Calculated properties

r²SCAN gives half-Heusler PtDySb a static permittivity of 19.4.
r²SCAN+U and HSE06 gives Sr2CoSe3O9 (P-1, #2) a static permittivity of 8.6.
r²SCAN+U and HSE06 predicts that Cr4Bi3YO12 (Pm, #6) has a static permittivity of 45.1.
r²SCAN gives B6P (R-3m) a static permittivity of 7.6.
r²SCAN predicts that Ag2SrSiSeS3 (P1, #1) has a static permittivity of 13.0.
r²SCAN+U and HSE06 gives InGaCrF6 (C2) a static permittivity of 10.5.
In the lab, CaGeO3 (phase not stated) shows a static permittivity of 8.9 (ceramic, at 10 GHz). r²SCAN predicts that CaGeO3 garnet has a static permittivity of 10.2.
r²SCAN gives KCuHfS3 (Cmcm) a static permittivity of 27.4.
r²SCAN+rVV10 and HSE06 predicts that MnMg4Se5 (I-4, #82) has a static permittivity of 6.8.
r²SCAN gives Sr4Sn3O10 (I4/mmm) a static permittivity of 27.9.
r²SCAN+rVV10 and HSE06 gives MnC6N2H4Br2 (P21, #4) a static permittivity of 4.9.
r²SCAN and r²SCAN+rVV10 predicts that C4H7ClN2Na2O4S (Imma, #74) has a static permittivity of 4.9.
r²SCAN predicts that K2NiF4-type Ca2SiO4 has a static permittivity of 14.8.
r²SCAN+U and HSE06 predicts that Fe3O10P2 (P21/c, #14) has a static permittivity of 12.8.
r²SCAN predicts that Pb3Se2O6I2 (C2/c, #15) has a static permittivity of 24.1.
r²SCAN+U and HSE06 gives ScFeF6 (R-3, #148) a static permittivity of 8.0.